Calculated properties

Q: What does r²SCAN give for the Cl dopant at the O site of amorphous In-Ga-O with cation ratio In:Ga = 1:1 (charge -1, as a chloride ion, with two electrons trapped near it, with Cl bonded to In at 2.45 Å, In at 2.47 Å, Ga at 2.67 Å, Ga at 2.67 Å) (remark: a learned potential made the glass)?
A: The highest local vibrational mode frequency of the defect (harmonic, frozen host) is 309 cm-1 and the net charge on that Cl (Bader partitioning) is -0.64 e.

Task: estimate the r²SCAN result for one added water molecule (whole or as two hydroxyls) in amorphous In-Zn oxide (In:Zn = 1:5) (charge 0, as two hydroxyls, with O bonded to Zn at 1.97 Å, Zn at 2.07 Å, Zn at 2.10 Å, and O bonded to Zn at 1.94 Å, Zn at 2.01 Å, In at 2.21 Å) (remark: a learned potential made the glass).
Answer: highest local vibrational mode frequency of the defect (harmonic, frozen host) 3270 cm-1 and average net Bader charge on that O -1.29 e

Task: estimate the r²SCAN result for a-InGaZnO₄:F_i (fluoride-type F with bonds of 1.88 Å to Ga and of 2.49 and 2.56 Å to In, defect in the -1 state) (remark: a learned potential made the glass).
Answer: highest local vibrational mode frequency of the defect (harmonic, frozen host) 485 cm-1 and net charge on that F (Bader partitioning) -0.81 e

Q: What does r²SCAN give for a single Cl-for-O substitution in an amorphous oxide with cation composition In:Ga:Zn = 5:1:3 (charge +1, as a chloride ion, with Cl bonded to In at 2.50 Å, In at 2.64 Å, Zn at 2.74 Å) (remark: a learned potential made the glass)?
A: The highest local vibrational mode frequency of the defect (harmonic, frozen host) is 258 cm-1 and the net charge on that Cl (Bader partitioning) is -0.64 e.

Q: What does r²SCAN give for an H2O impurity (one molecule, intact or as two OH) in amorphous 2:1:2 In-Ga-Zn oxide (charge 0, as two hydroxyls, with O bonded to In at 2.11 Å, In at 2.22 Å, and O bonded to Ga at 1.85 Å, In at 2.16 Å) (remark: a learned potential made the glass)?
A: The highest local vibrational mode frequency of the defect (harmonic, frozen host) is 3214 cm-1 and the average net Bader charge on that O is -1.30 e.

Q: What does r²SCAN give for the N dopant at the O site of amorphous Ga-Zn-O with cation ratio Ga:Zn = 1:1 (charge -1, as a nitride ion, with N bonded to Ga at 1.85 Å, Ga at 1.89 Å, Zn at 1.93 Å, Zn at 2.22 Å) (remark: a learned potential made the glass)?
A: The highest local vibrational mode frequency of the defect (harmonic, frozen host) is 735 cm-1 and the net charge on that N (Bader partitioning) is -1.59 e.

Q: What does r²SCAN give for the F dopant at the O site of amorphous Ga-Zn-O with cation ratio Ga:Zn = 1:2 (charge -1, as a fluoride ion, with two electrons trapped near it, with F bonded to Zn at 2.13 Å, Zn at 2.13 Å, Zn at 2.25 Å) (remark: a learned potential made the glass; in a larger cell the conduction band may take its electrons; the ion has left its site, so it's more like an interstitial near a neutral vacancy)?
A: The highest local vibrational mode frequency of the defect (harmonic, frozen host) is 265 cm-1 and the net charge on that F (Bader partitioning) is -0.81 e.

Task: estimate the r²SCAN result for Cl on O's site in amorphous In-Ga-Zn oxide (In:Ga:Zn = 2:1:1) (charge -1, as a chloride ion, with two electrons trapped near it, with Cl bonded to In at 2.49 Å, In at 2.56 Å, Zn at 2.79 Å, In at 2.84 Å) (remark: a learned potential made the glass; in a larger cell the conduction band may take its electrons).
Answer: highest local vibrational mode frequency of the defect (harmonic, frozen host) 266 cm-1 and net charge on that Cl (Bader partitioning) -0.63 e

Q: What does r²SCAN give for F at an interstitial site in amorphous In-Ga-Zn oxide (In:Ga:Zn = 3:1:2 at. ratio) (charge state -1, fluoride ion, F–Zn bond lengths 2.01 and 2.17 Å) (remark: a learned potential made the glass)?
A: The highest local vibrational mode frequency of the defect (harmonic, frozen host) is 320 cm-1 and the net charge on that F (Bader partitioning) is -0.82 e.

Q: What does r²SCAN give for the N dopant at the O site of amorphous In-Zn-O with cation ratio In:Zn = 2:1 (charge -1, as a nitride ion, with N bonded to Zn at 1.90 Å, Zn at 1.99 Å, In at 2.09 Å, In at 2.37 Å) (remark: a learned potential made the glass; in a larger cell the conduction band may take its electrons)?
A: The highest local vibrational mode frequency of the defect (harmonic, frozen host) is 667 cm-1 and the net charge on that N (Bader partitioning) is -1.50 e.

Q: What does r²SCAN give for an H2O impurity (one molecule, intact or as two OH) in amorphous 3:1:1 In-Ga-Zn oxide (charge 0, as two hydroxyls, with O bonded to Ga at 1.89 Å, In at 2.23 Å, and O bonded to Ga at 1.97 Å, In at 2.23 Å) (remark: a learned potential made the glass)?
A: The highest local vibrational mode frequency of the defect (harmonic, frozen host) is 3564 cm-1 and the average net Bader charge on that O is -1.29 e.

Task: estimate the r²SCAN result for interstitial F in amorphous Ga2O3 (charge -1, as a fluoride ion, with F bonded to Ga at 1.94 Å, Ga at 2.13 Å) (remark: a learned potential made the glass).
Answer: highest local vibrational mode frequency of the defect (harmonic, frozen host) 416 cm-1 and net charge on that F (Bader partitioning) -0.81 e